DFT results

At the DFT-LDA level, Ti at the Al position (TiAl) in Al<sub>4</sub>P<sub>3</sub>As (space group #121) (1 in 16) shows a net spin moment of the cell of 0.998 μB and a largest spin moment on one atom of 0.740 μB.
At the SOGGA11 level, Au substituting for Cr in BaCrP2O7 (space group P-1) (1 in 4) shows a net spin moment of the cell of 11 μB and a largest spin moment on one atom of 3.745 μB.
According to r²SCAN, Hg substituting for In (site 1 of 2) in YSc3In2N6 (space group C2) (16.7% Hg) (remark: doubtful) has a net spin moment of the cell of 0.333 μB and a largest spin moment on one atom of 0.078 μB.
According to HSE, a neutral F monovacancy (VF) (site 3 of 3) in CsSc<sub>2</sub>F<sub>7</sub> (space group #65) (30-atom cell) has a net spin moment of the cell of 1 μB.
According to r2SCAN+rVV10, Nb at the W position (NbW) (next to 6 Te) in W<sub>2</sub>STe<sub>3</sub> (space group #164) (8.33% Nb) (remark: doubtful: the moment doesn't fit the electron count, so bands are partly filled on this k-mesh) has a net spin moment of the cell of 0.587 μB and a largest spin moment on one atom of 0.117 μB.
According to GGA-PBEsol, a neutral In monovacancy (VIn) (site 5 of 6) in In<sub>6</sub>AlP<sub>4</sub>As<sub>3</sub> (space group #8) (42-atom cell) (remark: doubtful: the moment doesn't fit the electron count, so bands are partly filled on this k-mesh) has a net spin moment of the cell of 0.671 μB and a largest spin moment on one atom of 0.131 μB.
According to rVV10, a neutral Se monovacancy (VSe) (site 3 of 3) in Hf<sub>2</sub>Se<sub>3</sub>Te (space group #10) (24-atom cell) (remark: doubtful: the moment doesn't fit the electron count, so bands are partly filled on this k-mesh) has a net spin moment of the cell of 1.714 μB and a largest spin moment on one atom of 0.201 μB.
According to GGA-PBEsol, a neutral Zn vacancy (site 3 of 4) in Cd3Zn4O7 (space group R3m) (42-atom cell) (remark: doubtful: the moment doesn't fit the electron count, so bands are partly filled on this k-mesh) has a net spin moment of the cell of 1.837 μB and a largest spin moment on one atom of 0.302 μB.
At the r²SCAN level, Sb substituting for Bi in GdBiO4 (space group C2/c) (1 in 4) shows a net spin moment of the cell of 28 μB and a largest spin moment on one atom of 6.927 μB.
At the r²SCAN level, a neutral Sb monovacancy (VSb) in cobalt antimonate (space group #162) (27-atom cell) (remark: not the ground state) shows a net spin moment of the cell of 10 μB and a largest spin moment on one atom of 2.515 μB.
At the r2SCANh level, Zn substituting for Pb in pyrite-type PbO2 (space group Pa-3) (12.5% Zn) (remark: doubtful: the moment doesn't fit the electron count, so bands are partly filled on this k-mesh) shows a net spin moment of the cell of 2.25 μB and a largest spin moment on one atom of 0.278 μB.
According to WC, Ti at the Mn position (TiMn) in purpurite (manganese(III) phosphate) (12.5% Ti) (remark: not the ground state) has a net spin moment of the cell of 29 μB and a largest spin moment on one atom of 3.976 μB.
According to GGA-PBEsol, Cl substituting for O (2-fold site) in Ni2V2O7 (space group C2/m) (1 in 21) has a net spin moment of the cell of 11 μB and a largest spin moment on one atom of 1.464 μB.
According to r²SCAN, neutral vanadium on the Mg site in Mg<sub>3</sub>VO<sub>4</sub> (space group #221) (32-atom cell) has a net spin moment of the cell of 3 μB and a largest spin moment on one atom of 2.566 μB.
According to HSEsol, P at the S position (PS) (site 4 of 4) in Zr<sub>2</sub>CoS<sub>4</sub> (space group #8) (5% P) has a net spin moment of the cell of 6.049 μB and a largest spin moment on one atom of 1.874 μB.
At the r2SCAN+rVV10 level, the neutral Fr self-interstitial (Fr<sub>i</sub>) in FrMnO<sub>6</sub>At (space group #149) (27-atom cell) (remark: not the ground state) shows a net spin moment of the cell of 8 μB and a largest spin moment on one atom of 2.486 μB.
According to r²SCAN, Ir at the Ni position (IrNi) in barium nickelate (space group #186) (1 in 6) (remark: doubtful) has a net spin moment of the cell of 1 μB and a largest spin moment on one atom of 0.595 μB.
At the MS-B86bl level, Pt at the Sb position (PtSb) in Sb<sub>2</sub>Se<sub>2</sub>Te (space group #166) (1 in 26) (remark: doubtful: the moment doesn't fit the electron count, so bands are partly filled on this k-mesh) shows a net spin moment of the cell of 0.502 μB and a largest spin moment on one atom of 0.115 μB.
According to r²SCAN, Bi substituting for As in CaMn2As2 (space group P-3m1) (1 in 12) has a net spin moment of the cell of 0.002 μB and a largest spin moment on one atom of 4.261 μB.
At the rMS-RPBEl level, neutral Al on the P site (AlP) (next to 4 In) in In<sub>6</sub>AlP<sub>2</sub>As<sub>5</sub> (space group #8) (42-atom cell) (remark: doubtful: the moment doesn't fit the electron count, so bands are partly filled on this k-mesh) shows a net spin moment of the cell of 1.001 μB and a largest spin moment on one atom of 0.070 μB.
At the r2SCAN+rVV10 level, a neutral Al vacancy (site 1 of 2) in ScGa3Al2N6 (space group R3) (48-atom cell) shows a net spin moment of the cell of 3 μB and a largest spin moment on one atom of 0.538 μB.
At the rVV10 level, Y substituting for Mo in 2H-MoS2 (space group P63/mmc) (1 in 8) (remark: doubtful: the moment doesn't fit the electron count, so bands are partly filled on this k-mesh) shows a net spin moment of the cell of 2.062 μB and a largest spin moment on one atom of 0.338 μB.
At the GGA-PBEsol level, a neutral As monovacancy (VAs) (next to 4 Ga) in InGa<sub>3</sub>P<sub>2</sub>As<sub>2</sub> (space group #156) (32-atom cell) (remark: doubtful) shows a net spin moment of the cell of 0.215 μB and a largest spin moment on one atom of 0.021 μB.
According to GGA-PBEsol, As at the O position (AsO) in magnesium selenate (space group #82) (1 in 16) has a net spin moment of the cell of 1 μB and a largest spin moment on one atom of 0.395 μB.
According to HSE03, Ru substituting for V in rutile VO2 (space group P42/mnm) (25% Ru) (remark: doubtful) has a net spin moment of the cell of 1 μB and a largest spin moment on one atom of 1.488 μB.
At the WC level, the neutral Nb self-interstitial (Nb<sub>i</sub>) in TaNbO<sub>5</sub> (space group #10) (28-atom cell) (remark: doubtful: the moment doesn't fit the electron count, so bands are partly filled on this k-mesh) shows a net spin moment of the cell of 0.786 μB and a largest spin moment on one atom of 0.453 μB.
According to r²SCAN, AlFe<sub>9</sub>Si<sub>6</sub> (space group #1) (middle pair) (remark: doubtful: the cells may differ in a second way, such as a distortion that only some of them made, so their differences needn't come from the stated change) has a net spin moment of the cell of 29.96 μB.
At the r2SCAN+rVV10 level, Te at the In position (TeIn) in hexagonal yttrium indium oxide (space group #185) (1 in 6) (remark: doubtful) shows a net spin moment of the cell of 0.500 μB and a largest spin moment on one atom of 0.088 μB.
According to DFT-LDA, Bi at the Se position (BiSe) in Ag<sub>3</sub>NO<sub>3</sub>Se (space group #161) (1 in 4) (remark: doubtful) has a net spin moment of the cell of 0.000 μB and a largest spin moment on one atom of 0.000 μB.
At the GGA-PBEsol level, neutral P on the Zn site (PZn) in AcZn<sub>2</sub>PN<sub>4</sub> (space group #121) (32-atom cell) shows a net spin moment of the cell of 1 μB and a largest spin moment on one atom of 0.155 μB.
At the DFT-LDA level, a neutral N monovacancy (VN) (site 2 of 6) in GaAl<sub>5</sub>N<sub>6</sub> (space group #38) (48-atom cell) shows a net spin moment of the cell of 1 μB and a largest spin moment on one atom of 0.319 μB.
At the GGA-PBEsol level, Li substituting for Co in delafossite PdCoO2 (space group R-3m) (1 in 7) (remark: doubtful) shows a net spin moment of the cell of 0.386 μB.